Calculated properties

* amorphous Ga-Zn-O with Ga:Zn = 2:1, O atom (bonded to 2 Ga and 1 Zn; 2.78 Å from the defect) at interstitial H (charge -1; as a hydroxyl; nearest metals Ga at 2.5 Å, Zn at 2.6 Å, Ga at 2.7 Å, Zn at 2.7 Å and Zn at 2.9 Å): DFT (r2SCAN) (remark: such values missed their lab check; a learned potential made the glass; metals trap two of the electrons; includes a lasting rearrangement of the glass) C_Q(¹⁷O) 5.87 MHz, EFG asymmetry parameter η 0.71
* gas-phase formation of B(CH3)(NH2)2 and CH4 from B(CH3)2(NH2) and NH3 by protonolysis: ωB97X-D3(BJ) length of the first reactant's boron–carbon bond undergoing reaction 1.58 angstrom, BO_Mayer(B–C) of the reacting bond in reactant 1 1.18, Hirshfeld stockholder charge of the first reactant's boron atom 0.18 e, R_H–N (reacting bond in reactant 2) 1.01 angstrom, H-N Mayer BO (reacting bond, reactant 2) 1.00
* bare Cu(110) substrate, ordered monolayer of the thiol C4H10S (R-SH → RS* + ½ H2, R = butyl), Γ = 3.72 molecules nm⁻², 1/cell: rev-vdW-DF2 (remark: without the metal adatoms that real thiolates bind) number of gauche defects in the chains 0 per cell, average number of bonds between adsorbate and surface, Nb 2 per molecule, average S(molecule)–Cu(surface) bond distance 2.29 angstrom
* Si-Si bond cleavage in SiH2(SiH3)-SiH3 (a cluster model of silicon) by HF in aqueous solution, 4 additional explicit waters, etchant concentration 1 mol/L, associative mechanism, alternative to the lowest-energy path located: r²SCAN-D4/SMD//B3LYP-D4 (remark: this method missed its lab check) Gibbs free energy barrier at 25 °C (largest rise from the reactants or any preceding minimum) 108.6 kJ/mol
* amorphous Si3N4 with 4.3 NH2 and 4.3 NH per nm², etch step (*N)2SiF2 + HF(g) → (*N)SiF3 + *NH (HF breaking the Si-N back bond; once the site has reacted with 1 HF), at the Si that starts bonded to F at 1.59, F at 1.61, N at 1.73 and N at 1.75 Å, whose 1.73 Å bond breaks, 1.16 nm² cell: transition-state theory on rev-vdW-DF2//r²SCAN+rVV10 (remark: r2SCAN+rVV10 missed its lab check on barriers; a proton is already shared or passed in the adsorbed state; its edge-sharing tetrahedra may be unusually reactive; one patch of a glass that a learned potential made; one site of one small amorphous model; the surface is metastable, as it has a lower form) log base 10 of the per-second reaction rate constant of the adsorbed species at 25 °C -11.1, log base 10 of the per-second reaction rate constant of the adsorbed species at 250 °C -0.7, log base 10 of the per-second reaction rate constant of the adsorbed species at 600 °C 4.8
* α-cristobalite SiO2(101) surface with 4.9 single silanol groups per nm², band of the O-H stretch of weakly hydrogen-bonded OH bonded to Si (2 modes per cell) at the reacting site before the step Zn-O-H* + HfCl4 → Zn-O-HfCl3* + HCl (earlier: ZnMe2 binds at O-H and loses Me as CH4, then H2O replaces the grafted group's Me with OH, releasing CH4), A_cell = 1.6 nm²: rev-vdW-DF2 (remark: such values missed their lab check in r2SCAN+rVV10) intensity-weighted band center in the harmonic approximation 3534 cm⁻¹
* AlN, Hf_Al-Hf_Al associate, charge 0, spin 1, about Cs symmetry, nucleus: Hf with 5 N at 2.05 to 2.90 Å, part of the defect and with the most spin, mean of 2 alike: PBEsol on HSE06 geometries (remark: hardly checked against measurements for such a metal; the ground state is unsure; the orbital term is left out, and may be large; the isotropic part lacks core polarization) isotropic component of the ¹⁷⁷Hf hyperfine tensor 57.4 MHz, ¹⁷⁷Hf anisotropic hyperfine parameter b (A∥ = a + 2b) 13.9 MHz
* adsorbate-free Mo(110), surface Mo atom (bonded to 10 Mo, and to Cl and W of the adsorbate; level with the adsorbate-free surface's top heavy atom; one of 2 alike) beside intact adsorbed WCl5, at a coverage of 0.89/nm²: r²SCAN on r²SCAN+rVV10 geometries (remark: at best metastable, as a reacted form is lower) net Bader charge of the molybdenum atom in the ground state 0.14 e, Bader charge of Mo with the core hole (hole charge included) -0.32 e